DFT results

- am-Ga$_2$O$_3$, Ga atom (bonded to 5 O; to 4 O without the defect; 3.69 Å from the defect) at an O vacancy (charge +2; the missing O was bonded to 3 Ga; nearest metals Ga at 2.0 Å, Ga at 2.2 Å, Ga at 2.6 Å, Ga at 3.1 Å and Ga at 3.4 Å): DFT (r2SCAN) (remark: such values missed their lab check; a learned potential made the glass) ⁷¹Ga C_Q 11.4 MHz, electric-field-gradient (EFG) asymmetry η 0.73
- reaction Hf(N(CH3)2)3(Cp)* → Hf(cyclo[CCHCHCHCH])(N(CH3)2)3* + H* on Si-terminated HfSi(210) (axes b < c < a): harmonic transition-state theory on RPBE//rev-vdW-DF2 (remark: the reactant is unbound in this method, so this means little) log₁₀ of the forward rate constant k$_f$ (s⁻¹) at 200 °C 2.2, log₁₀ of the forward rate constant k$_f$ (s⁻¹) at 300 °C 4.0, log₁₀ of the forward rate constant k$_f$ (s⁻¹) at 400 °C 5.3
- H-passivated 2×1 Si(100) surface with each dimer atom capped by a single H, one impact of a neutral 25 eV Xe atom, normal incidence, impact parameter 1.92 Å to Si (1.2 Å below the top) and 0.14 Å to another Si (2.5 Å below the top), slab at 0 K, at the instant of peak force on the projectile: r²SCAN molecular dynamics (remark: one trajectory, not a mean) F$_{projectile}$ 11.5 eV/Å, projectile–nearest Si distance 2.35 Å, depth of the projectile relative to the highest host atom (positive below, negative above) 0.22 Å, kinetic energy carried by the projectile 15.38 eV
- antipolar Pbca ZrO$_2$ co-doped with 3.12% Sc on the cation sublattice and 1.56% H on the anion sublattice, no applied stress, one SQS realization with cell contents Zr$_{31}$ScO$_{63}$H: HSE06 on r²SCAN+rVV10 geometries (remark: not checked against measurements) theoretical E$_{gap}$ (counting any defect levels) 5.35 eV
- gas-phase proton-transfer reaction In(CH$_3$)$_2$I + HI → In(CH$_3$)I$_2$ + CH$_4$: ωB97X-D3(BJ) ΔS of reaction at 1 bar and 298 K -15.3 J/(mol K), zero-point vibrational energy contribution to the heat of reaction 11.9 kJ/mol
- reaction Ti(N(CH3)2)2Cl2* → Ti(N(CH3)2)2Cl* + Cl* on Si-terminated C54-TiSi2(111) precovered with 8.8 Cl per nm², cell cross-section 1.36 nm^2: rev-vdW-DF2 (remark: the barrier may be too high, as the path starts above the reactants' lowest state; the saddle has no imaginary mode on a rigid slab; the surface itself rearranges; counts from the reactant's rearranged layer; the top may be too high, as its layer is in a higher form than the reactant's; the search may have missed a lower arrangement of the layer; may include a further rebuilding of the surface) transition-state Ti–Cl bond length for the bond being broken 3.34 Å, net Bader charge on the adsorbate in the activated complex 0.01 e, zero-point energy correction to the forward activation energy 0.03 eV
- slab model of the antipolar orthorhombic Pbca HfO$_2$ (001) surface (free-standing, 6 cation layers), indices referred to a 10.0 × 5.2 × 5.0 Å cell, clean surfaces, 2 Y substituting for Hf and 1 O vacancy per 52 Å² surface cell, dopants in the top cation layer: one-shot HSE06 on r²SCAN+rVV10 orbitals and geometries (remark: not checked against measurements) solution energy with chemical potentials set by bixbyite-type Y$_2$O$_3$ and m-HfO$_2$ -0.238 eV per Y
- cubic iridium in Fm$\bar{3}$m, cubic, substitutional Sc atom (Sc$_{\mathrm{Ir}}$): DFT (r2SCAN) net Bader charge of scandium 1.60 e, μ(Sc) 0 Bohr magnetons, Ω$_{rel}$ 3.0 Å3, shortest Sc-Ir interatomic distance 2.73 Å